Computed values

| crystal | symmetry | system | method | remark | result |
|---|---|---|---|---|---|
| hexagonal TiPd2In | P63/mmc | (10-10) surface plane, 11.4 Å thin film | DFT (LDA) | - | density of states within about 0.2 eV of the Fermi level 0.762 states/eV per atom |
| Sr2RhGa | R3m | (11-20) surface, 10.7 Å film | DFT (r2SCAN) | - | density of states within about 0.2 eV of the Fermi level 0.688 states/eV per atom |
| IrCuZnGa | - | (100) thin film, around 10 angstroms thick, outermost copper swapped out for lithium | DFT (LDA) | doubtful | density of states within about 0.2 eV of the Fermi level 0.363 states/eV per atom |
| CaPdBi | - | (110) thin film, around 7 angstroms thick, outermost calcium swapped out for yttrium | DFT-PBEsol | doubtful | density of states within about 0.2 eV of the Fermi level 0.754 states/eV per atom |
| tetragonal Zr3Ir | I-42m | (101) surface plane, 12.5 Å thin film | DFT-PBEsol | - | density of states within about 0.2 eV of the Fermi level 1.216 states/eV per atom |
| Ca2AlSi | Amm2 | (010) surface, 6.6 Å film | DFT-PBEsol | - | density of states within about 0.2 eV of the Fermi level 0.687 states/eV per atom |
| tetragonal MnFe2F8 | I-42m | (110) surface plane, 10.0 Å thin film | BEEF-vdW | not the ground state | density of states within about 0.2 eV of the Fermi level 0.414 states/eV per atom; spin polarisation near the Fermi level -43.07 %; largest spin moment on one atom 4.612 μB |
| monoclinic Ta10W | C2/m | (001) surface plane, 12.3 Å thin film | HSE03 | - | density of states within about 0.2 eV of the Fermi level 1.031 states/eV per atom |
| orthorhombic TiSi (titanium monosilicide) | Cmmm | - | DFT-PBEsol | - | density of states within about 0.2 eV of the Fermi level 0.542 states/eV per atom; mean Fermi velocity 4.387 10⁵ m/s |
| tetragonal Mg2Pd | I4/mcm | (100) surface plane, 6.3 Å thin film | r2SCAN+SOC | - | density of states within about 0.2 eV of the Fermi level 0.423 states/eV per atom |
| PtPd3 | I4/mmm | (100) surface, 5.8 Å film | DFT (r2SCAN) | - | density of states within about 0.2 eV of the Fermi level 1.839 states/eV per atom |
| trigonal HfZrCSb | P-3m1 | (11-20) surface plane, 6.8 Å thin film | DFT (r2SCAN) | - | density of states within about 0.2 eV of the Fermi level 0.438 states/eV per atom |
| Au7Cu2 | P-62m | (10-10) surface, 20.0 Å film | vdW-DF-cx | - | density of states within about 0.2 eV of the Fermi level 0.264 states/eV per atom |
| tetragonal Fe5Co3 | I4/mmm | (100) surface plane, 4.0 Å thin film | DFT-PBEsol | - | density of states within about 0.2 eV of the Fermi level 0.886 states/eV per atom; largest spin moment on one atom 2.770 μB |
| tetragonal AgCuTeO | P4/nmm | (100) surface plane, 7.5 Å thin film | SG4 | doubtful: this method may have relaxed the cell to another structure than the given one | density of states within about 0.2 eV of the Fermi level 0.644 states/eV per atom |
| YPt4Ge | - | (001) film, about 14 Å thick (on the ordered crystal's own axes), with Lu for the outermost Y | HISS | - | density of states within about 0.2 eV of the Fermi level 0.276 states/eV per atom |
| CsK2OsO4 | I-4m2 | (100) surface, 12.8 Å film | DFT-PBEsol | - | density of states within about 0.2 eV of the Fermi level 0.651 states/eV per atom; spin polarisation near the Fermi level 98.34 %; largest spin moment on one atom 0.496 μB |
| monoclinic Ni4Au2Sn7 | C2/m | (001) surface plane, 8.2 Å thin film | DFT-PBEsol | - | density of states within about 0.2 eV of the Fermi level 0.633 states/eV per atom |
| rhombohedral IrPd3As8 | R-3 | (0001) surface plane, 6.9 Å thin film | DFT (r2SCAN) | - | density of states within about 0.2 eV of the Fermi level 0.463 states/eV per atom |
| cubic NiCuAl2 | Fm-3m | (110) surface plane, 8.2 Å thin film | hybrid DFT (HSE06) | doubtful | density of states within about 0.2 eV of the Fermi level 0.275 states/eV per atom |
| orthorhombic HfB (hafnium monoboride) | Cmcm | - | DFT-PBEsol | - | density of states within about 0.2 eV of the Fermi level 0.556 states/eV per atom; mean Fermi velocity 4.126 10⁵ m/s |
| tetragonal HfTi3C2N2 | P4mm | (110) surface plane, 4.4 Å thin film | DFT-PBEsol | - | density of states within about 0.2 eV of the Fermi level 0.347 states/eV per atom |
| rhombohedral TaNi3 | R-3m | (0001) surface plane, 6.4 Å thin film | DFT-PBEsol | - | density of states within about 0.2 eV of the Fermi level 0.663 states/eV per atom |
| monoclinic Sc3Zn4Al2 | C2/m | (001) surface plane, 14.5 Å thin film | hybrid DFT (HSE06) | - | density of states within about 0.2 eV of the Fermi level 0.394 states/eV per atom |
| tetragonal ScSbSe | P4/nmm | - | r2SCAN+rVV10 | - | density of states within about 0.2 eV of the Fermi level 0.410 states/eV per atom |
| monoclinic TiMo8 | C2/m | (010) surface plane, 8.8 Å thin film | DFT-PBEsol | - | density of states within about 0.2 eV of the Fermi level 0.867 states/eV per atom |
| tetragonal Zr4AuAg | P4/mmm | - | DFT (r2SCAN) | - | density of states within about 0.2 eV of the Fermi level 0.488 states/eV per atom |
| tetragonal IrRh2Pt | P4/mmm | (110) surface plane, 3.8 Å thin film | TM | - | density of states within about 0.2 eV of the Fermi level 1.941 states/eV per atom |
| rhombohedral Ta2W3Mo2 | R-3m | (0001) surface plane, 12.9 Å thin film | hybrid DFT (HSE06) | - | density of states within about 0.2 eV of the Fermi level 0.602 states/eV per atom |
| YSn3 | - | (111) thin film, around 11 angstroms thick, outermost tin swapped out for lead | DFT-PBEsol | doubtful | density of states within about 0.2 eV of the Fermi level 0.612 states/eV per atom |
| tetragonal LuCrO4 | I41/amd | (110) surface plane, 7.4 Å thin film | DFT-PBEsol | - | density of states within about 0.2 eV of the Fermi level 0.542 states/eV per atom; spin polarisation near the Fermi level 98.64 %; largest spin moment on one atom 1.323 μB |
| hexagonal RuZn2Si | P63/mmc | (10-10) surface plane, 3.4 Å thin film | DFT-PBEsol | doubtful | density of states within about 0.2 eV of the Fermi level 0.432 states/eV per atom |